DD-r2SCAN + one-dimensional multiphonon theory with HSE06 coupling gives the (H(i)–Ti(Si)) defect complex in 4H-silicon carbide in P63mc, hexagonal (quasi-cubic (k) Si site, total magnetic moment 1 μB for q = 0 and 0 μB for q = -1, metastable configuration for q = 0) (remark: one charge is never the lowest (negative U); such values missed their lab check badly, and real capture can be far faster) a hole capture cross-section σ_p at room temperature via direct multiphonon emission, defect charge q = -1 before capture of 6.8e-15 cm². HSE06 + one-dimensional multiphonon theory gives Ge(Al) in α-aluminum oxide in R-3c, rhombohedral (total magnetic moment 0 μB for q = +1 and 1 μB for q = 0) (remark: one charge is never the lowest (negative U); from an extrapolated curve; near or past the s-wave limit, so it only shows fast capture; such values missed their lab check badly, and real capture can be far faster) a direct nonradiative multiphonon electron capture cross section at room temperature, initial charge state +1 of 1.2e-12 cm², a direct nonradiative multiphonon electron capture cross section at T = 150 K, initial charge state +1 of 2.5e-12 cm², a direct nonradiative multiphonon electron capture cross section at T = 450 K, initial charge state +1 of 7.7e-13 cm², an electron capture coefficient C_n at room temperature by direct multiphonon capture, initial charge state +1 of 2.3e-05 cm³/s and a thermal activation energy of σ_n near 300 K, electron capture at q = +1 of -0.03 eV. HSE06 + one-dimensional multiphonon theory predicts that the (V(Ga)–Hf(In)) defect complex in IGZO (InGaZnO4) in P2/m, monoclinic (with an ordered cation distribution, In sublattice site surrounded by 6 O at 2.19 Å on average, net spin moment 2 μB when the charge is 0 and 1 μB when it is -1) (remark: one charge is never the lowest (negative U); from an extrapolated curve; such values missed their lab check badly, and real capture can be far faster) has a direct nonradiative multiphonon electron capture cross section at room temperature, initial charge state 0 of 2.1e-17 cm², a direct nonradiative multiphonon electron capture cross section at T = 150 K, initial charge state 0 of 8.7e-18 cm², a direct nonradiative multiphonon electron capture cross section at T = 450 K, initial charge state 0 of 3.8e-17 cm², an electron capture coefficient C_n at room temperature by direct multiphonon capture, initial charge state 0 of 4.9e-10 cm³/s and a thermal activation energy of σ_n near 300 K, electron capture at q = 0 of 0.04 eV. HSE06 + one-dimensional multiphonon theory predicts that Al(N) in aluminum nitride (AlN) (total magnetic moment 0 μB for q = +4 and 1 μB for q = +3) (remark: the same atoms are lower as another defect; one charge is never the lowest (negative U); an unsure charge correction; one vibration describes it poorly; from an extrapolated curve; other routes probably dominate; depends on where the coupling is taken; such values missed their lab check badly, and real capture can be far faster) has a direct nonradiative multiphonon electron capture cross section at room temperature, initial charge state +4 of 3.1e-23 cm², a direct nonradiative multiphonon electron capture cross section at T = 150 K, initial charge state +4 of 2.1e-23 cm², a direct nonradiative multiphonon electron capture cross section at T = 450 K, initial charge state +4 of 8.9e-23 cm², an electron capture coefficient C_n at room temperature by direct multiphonon capture, initial charge state +4 of 6.6e-16 cm³/s and a thermal activation energy of σ_n near 300 K, electron capture at q = +4 of 0.04 eV. HISS + one-dimensional multiphonon theory with HSE06 coupling predicts that interstitial Si in diamond cubic Si in Fd-3m (net spin 0 μB at charge +2 and 1 μB at charge +1) (remark: one charge is never the lowest (negative U); from an extrapolated curve; such values missed their lab check badly, and real capture can be far faster) has a direct nonradiative multiphonon electron capture cross section at room temperature, initial charge state +2 of 3.7e-14 cm². DD-r2SCAN + one-dimensional multiphonon theory with HSE06 coupling predicts that the (V(N)–P(N)) defect complex in gallium(III) nitride (GaN) (total magnetic moment 1 μB for q = 0 and 0 μB for q = -1) (remark: depends on where the coupling is taken; such values missed their lab check badly, and real capture can be far faster) has a direct nonradiative multiphonon electron capture cross section at room temperature, initial charge state 0 of 7.9e-16 cm². HSE06 + one-dimensional multiphonon theory predicts that C on O's site next to Sn on Hf's site in monoclinic HfO2 in P21/c (on the O site with 3 Hf neighbours at a mean 2.08 Å, net spin 1 μB at charge +3 and 0 μB at charge +2) (remark: it has rearranged away from the named sites; one charge is never the lowest (negative U); the host also self-traps holes; the repulsion is overstated; depends on where the coupling is taken; such values missed their lab check badly, and real capture can be far faster) has a hole capture cross-section σ_p at room temperature via direct multiphonon emission, defect charge q = +2 before capture of 2.9e-24 cm², a hole capture cross-section σ_p at 450 K via direct multiphonon emission, defect charge q = +2 before capture of 3.9e-23 cm², a hole capture coefficient C_p at room temperature by direct multiphonon capture, initial charge state +2 of 1.9e-17 cm³/s and a thermal activation energy of σ_p near 300 K, hole capture by the defect in charge state +2 of 0.17 eV. HSE06 + one-dimensional multiphonon theory predicts that the (V(N)–O(N)) defect complex in β-silicon nitride (on N bonded to 3 Si at 1.73 Å on average and N bonded to 3 Si at 1.74 Å on average, magnetization 0 μB per cell at charge 0 and 1 μB per cell at charge -1, not the lowest-energy form at charge -1) (remark: from an extrapolated curve; such values missed their lab check badly, and real capture can be far faster) has a direct nonradiative multiphonon electron capture cross section at room temperature, initial charge state 0 of 1.3e-16 cm², a direct nonradiative multiphonon electron capture cross section at T = 150 K, initial charge state 0 of 1.6e-16 cm², a direct nonradiative multiphonon electron capture cross section at T = 450 K, initial charge state 0 of 1.2e-16 cm², an electron capture coefficient C_n at room temperature by direct multiphonon capture, initial charge state 0 of 1.8e-09 cm³/s and a thermal activation energy of σ_n near 300 K, electron capture at q = 0 of -0.01 eV. HISS + one-dimensional multiphonon theory with HSE06 coupling gives the (V(Ga)–F(O)) defect complex in monoclinic gallium(III) oxide (Ga site with 4 O neighbours at a mean 1.84 Å and O site with 3 Ga neighbours at a mean 1.91 Å, magnetic moment 1 μ_B at q = -1 and 0 μ_B at q = -2, metastable configuration at q = -1) (remark: such values missed their lab check badly, and real capture can be far faster) a direct nonradiative multiphonon electron capture cross section at room temperature, initial charge state -1 of 4.5e-22 cm². r2SCAN + one-dimensional multiphonon theory with HSE06 coupling predicts that the (V(In)–Sn(In)) defect complex in bixbyite indium(III) oxide (on In bonded to 6 O at 2.18 Å on average and In bonded to 6 O at 2.19 Å on average, magnetization 2 μB per cell at charge +2 and 1 μB per cell at charge +1) (remark: one charge would lose its carrier to a band; from an extrapolated curve; other routes probably dominate; depends on where the coupling is taken; such values missed their lab check badly, and real capture can be far faster) has a direct nonradiative multiphonon electron capture cross section at room temperature, initial charge state +2 of 6e-18 cm².